DFT results

C in Fd-3m, O–vacancy pair (Vac_C–O_C), charge +2, atom: O with 3 C at 1.55 to 1.56 Å, part of the defect
functional: r2SCAN ΔSCF
remark: such values missed their lab check
O 1s XPS chemical shift vs. interstitial O (q = 0): 3.87 eV
initial-state component of the O 1s XPS chemical shift, referenced to the oxygen interstitial in the 0 charge state: 5.32 eV
core-hole screening contribution to the O 1s binding-energy shift with respect to the oxygen interstitial with charge 0: -1.45 eV